When an O atom (bonded to 3 Ga at 1.82 to 1.95 Å) (the lower in coupling of 2 such) in Ga$_2$O$_3$ in the amorphous state (defect-free, quenched sample 8) is calculated with r²SCAN with semicore states (remark: such values missed their lab check; a learned potential made the glass), the C_Q (e²qQ/h) of ¹⁷O is 4.76 MHz.
When a C atom (in C9H9O3Ru; bonded to O and Ru, and to Pt of the surface; C-O 1.17 Å, C-Ru 2.00 Å, C-surface Pt 2.04 Å) of the adsorbed product of the step Ru(dmbd)(CO)3 → C9H9O3Ru* + H* (Ru(dmbd)(CO)3 dissociates at a C-H bond of one of the diene's methyls; dmbd = 2,3-dimethylbutadiene) on Pt(111) slab with a p(2×2) array of O adatoms in threefold fcc positions (¼ monolayer) (coverage 0.94 per nm²) is calculated with r²SCAN on r²SCAN+rVV10 geometries (remark: the program warned about the relaxation's electronic state; the product may have lower forms), the ground-state Bader charge of C is 0.94 e, the q$_{Bader}$(C) with the core hole (hole charge included) is 0.23 e and the adsorbate Bader electron gain in the core-hole state (overstates charge transfer) is 0.99.
When an Al vacancy near the interface of SiO$_2$ on polar Al$_{0.25}$Ga$_{0.75}$N surfaces (5.9 Å into the Al0.25Ga0.75N from interface 1, the metal face, (0001), of Al0.25Ga0.75N against SiO2, at a site bonded to 4 N, Fermi level at the VBM of Al0.25Ga0.75N, against fcc Al) is calculated with r2SCAN (remark: one site in one model; the defect moves or rebonds away from this site; includes a wider rearrangement of the stack; not converged with the cell's size; an unsure charge correction; not checked against measurements), the E$_f$ (q = +4) is 8.60 eV.
We ran PBEsol on S substituting for Ni at the coincidence interface of Si-terminated NiSi2(111) with Ta-terminated WC-type TaN(0001) (one solute atom per 0.88 nm², matched at 7:12 surface cells, rotated by 10.9°, TaN strained by -1% and -1%) (remark: the same calculation in r2SCAN missed its lab check; an idealized interface, with no sites tried inside the TaN; the conductor would break within itself first) and found that its Rice-Wang change in work of separation per solute atom, solute on the NiSi$_2$ fracture surface (negative if embrittling) is -0.95 eV.
We ran ωB97M-V//ωB97X-D3(BJ) on the gas-phase protolysis Co(EtCp)2 + HI → Co(EtCp)I + EtCpH (EtCpH: 1-ethylcyclopentadiene) (remark: this method missed its lab check on transition metals' reaction enthalpies) and found that its ΔH$_{rxn}$ at 298 K is -20.1 kJ mol⁻¹, its ΔG$_r$ at 1 bar and 100 °C is -49.2 kJ mol⁻¹, its ΔG$_r$ at 1 bar and 200 °C is -56.0 kJ mol⁻¹, its ΔG$_r$ at 1 bar and 300 °C is -62.4 kJ mol⁻¹ and its ΔG$_r$ at 1 bar and 400 °C is -68.4 kJ mol⁻¹.
When the elementary step SiF$_3$N(CH$_3$)$_2$* → SiF$_2$N(CH$_3$)$_2$* + F* on the Si-terminated (210) surface of HfSi (cell with b < c < a) is calculated with harmonic transition-state theory on RPBE//rev-vdW-DF2 (remark: the barrier may be too low, as DFT didn't follow the whole path; DFT didn't follow the whole path), the common logarithm of the rate constant of the back reaction in s⁻¹ per site, at 300 °C and unit coverages is 1.2 and the log10 of the reactive sticking coefficient at 300 °C is -11.4.
We ran PBEsol on HSE06 geometries on the complex formed by silicon on the hafnium site and titanium on the hafnium site in ferroelectric orthorhombic hafnium dioxide (charge -3, spin 3/2, about C1 symmetry, nucleus: O with 3 Hf at 2.07 to 2.18 Å, 4.56 Å from the atom with the most spin) (remark: a state with opposed spins is lower; the ground state is unsure; the electron may be partly the host's own) and found that its ¹⁷O hyperfine coupling (A$_{xx}$ + A$_{yy}$ + A$_{zz}$)/3 is -7.11 MHz, its ¹⁷O dipolar hyperfine coupling T (A∥ = a$_{iso}$ + 2T) is -0.99 MHz, its ¹⁷O NQCC is 1.37 MHz and its Voronoi spin population of the atom is 0.034 electrons.
We ran rev-vdW-DF2 on an ordered monolayer of the carboxylic acid C8H8O2 (R-COOH → RCOO* + ½ H2, R = benzyl) on bare Ta(110) substrate (4.35 molecules per nm², 2 per cell) (remark: a carboxylate has bent over, and binds through its carbon too) and found that its average number of bonds formed with the substrate is 8 per molecule, its average O–Ta bond length (molecule–surface) is 2.21 Å and its average C–Ta bond length (molecule–surface) is 2.49 Å.
We ran HISS on a Si dangling bond (backed by three Si) with added H near the interface of SiO2 on Si0.75Ge0.25(001) strained to Si (0.8 Å into the Si0.75Ge0.25 from interface 2) (remark: one site in one model; a lower structure may be missing; the same calculation in HSE06 missed its lab check) and found that its passivation energy ΔE$_{pass}$ w.r.t. molecular H$_2$ at E$_F$ − E$_{VBM}$ = E$_g$/2 in Si$_{0.75}$Ge$_{0.25}$ (< 0 if exothermic) is -1.16 eV.
We ran LAK on r²SCAN geometries on an O atom (bonded to 2 In and 1 Ga; to 2 In and 2 Ga without the defect; 3.04 Å from the defect) at interstitial H (charge +1; as a hydroxyl; nearest metals In at 2.6 Å, In at 2.7 Å, In at 2.7 Å, Zn at 2.9 Å and Ga at 2.9 Å) in non-crystalline In–Ga–Zn oxide with [In]:[Ga]:[Zn] = 5:1:6 (remark: such values missed their lab check; a learned potential made the glass; includes a lasting rearrangement of the glass) and found that its C_Q (e²qQ/h) of ¹⁷O is 3.20 MHz.
When the first transition state in the aqueous cleavage of the Si-N bond of Si(NH2)3-NH2 (a cluster model of silicon nitride) by HF2⁻ (6 further explicit waters, etchant at 1 mol/L, associative path; at this point: Si-F forms) is calculated with B3LYP-D4/C-PCM, the interatomic distance r(Si-N) for the bond to the departing group is 1.845 Å, the imaginary frequency (absolute value) is 142 cm^-1, the Si-F distance (forming bond) is 2.412 Å and the ∠(incoming group···central atom–leaving group) is 76 °.
We ran PBEsol on HSE06 geometries on chromium on the titanium site in anatase titania [I4$_1$/amd] (charge -1, spin 3/2, about D2d symmetry, nucleus: Ti with 6 O at 1.90 to 2.01 Å, 3.01 Å from the atom with the most spin, mean of 4 alike) (remark: not checked against measurements) and found that its nuclear quadrupole coupling constant C$_Q$ of ⁴⁷Ti is -6.53 MHz.